Calculated properties

Q: What does perturbation theory (r²SCAN) give for ZrCuTlSe3 (Cmcm, No. 63) (temperature: 900, bands: hse06, carriers: holes, doping: 19)?
A: The clamped-ion permittivity ε_∞ used for AMSET transport calculations is 11.5.

Q: What does perturbation theory (r²SCAN) give for 6H-SiC (P63mc)?
A: The clamped-ion permittivity ε_∞ used for AMSET transport calculations is 6.6.

Q: What does perturbation theory (r²SCAN) give for indium sulphide (In2S3) (Fddd, No. 70) (temperature: 300, bands: hse06, carriers: electrons, doping: 19)?
A: The clamped-ion permittivity ε_∞ used for AMSET transport calculations is 7.2.

Q: What does perturbation theory (r²SCAN) give for CdZn7Se8 (F-43m)?
A: The clamped-ion permittivity ε_∞ used for AMSET transport calculations is 6.4.

Q: What does perturbation theory (r²SCAN) give for Sr4Sb2Te (I-42d, No. 122) (temperature: 300, bands: hse06, carriers: electrons, doping: 19)?
A: The clamped-ion permittivity ε_∞ used for AMSET transport calculations is 7.9.

Task: estimate the perturbation theory (r²SCAN) result for Sn3GeSe4 (Pm, No. 6) (temperature: 900, bands: hse06, carriers: electrons, doping: 19).
Answer: clamped-ion permittivity ε_∞ used for AMSET transport calculations 14.7

Q: What does perturbation theory (r²SCAN) give for BaAgCuSiTe4 (I-4) (temperature: 600, bands: hse06, carriers: holes, doping: 19)?
A: The clamped-ion permittivity ε_∞ used for AMSET transport calculations is 8.8.

Task: estimate the perturbation theory (r²SCAN) result for Sr4PtAs2 (I-42d) (temperature: 600, bands: hse06, carriers: electrons, doping: 19).
Answer: clamped-ion permittivity ε_∞ used for AMSET transport calculations 10.0